Calculated properties

[PET-MAD-S 1.6 (machine-learned potential)] In2GaSb3 (No. 44): θ_D from the mean sound velocity = 211.7 K
[LAK] ZrNb5N6 (R32), +4.5% biaxial strain in the (10-10) plane: calculated band gap E_g = 0.00 eV
[PBE] Mn3Co3Pt2 (P4mm) (remark: not the ground state): unit cell dimension a = 3.790 Å, unit-cell parameter c = 7.444 Å, crystal density = 11.37 g cm⁻³, mean nearest-neighbour (NN) spacing = 2.576 Å, distance from manganese to the closest atom in its first coordination shell = 2.593 Å, longest Mn bond length in the first coordination shell = 2.820 Å
[PBE+U] Hf2VNbO8 (No. 25): maximum local spin moment = 1.857 μ_B
[r2SCAN] ZrTiSi4 (Amm2): electronic DOS in a window of about ±0.2 eV centered on the Fermi energy = 0.207 states/eV per atom
[PBEsol] Ba3HfTi2O9 (No. 123), at a pressure of 6 GPa: unit cell dimension a = 4.014 Å, unit-cell parameter c = 11.95 Å, crystal density = 7.162 g cm⁻³, mean nearest-neighbour (NN) spacing = 2.141 Å, distance from oxygen to the closest atom in its first coordination shell = 1.933 Å, longest O bond length in the first coordination shell = 2.089 Å
[r2SCAN] Ga6P5As (C222): harmonic average of the effective mass of holes over crystal directions = 0.213 m_0
[rev-vdW-DF2] ordered Hf0.5Ti0.5Te2 (No. 164): enthalpy of formation = -0.76 eV/atom
[SevenNet-0 (machine-learned potential)] ZrW3C2 (No. 194) (remark: without LO-TO splitting): highest optical phonon frequency at Γ = 534 cm⁻¹
[PBE] ordered Al0.5InGa0.5NAs (No. 3), uniaxially strained by -1.6% along [010]: unit cell dimension a = 5.339 Å, cell parameter along the b axis = 5.265 Å, unit-cell parameter c = 5.433 Å, crystal density = 5.483 g cm⁻³, mean nearest-neighbour (NN) spacing = 2.181 Å, distance from indium to the closest atom in its first coordination shell = 2.327 Å
[PBE] ordered Ta0.75Nb0.25C (No. 47), uniaxially strained by -0.75% along [001] (remark: doubtful: the k-mesh, or the interpolation on it, may be too coarse): electronic DOS in a window of about ±0.2 eV centered on the Fermi energy = 0.319 states/eV per atom
[PBEsol] ε-Bi2O3 (No. 56), +0.5% (100) biaxial strain: energy difference ΔE with respect to the unstrained lattice = 0.159 meV atom⁻¹, mean biaxial stress (tension positive) = 0.453 GPa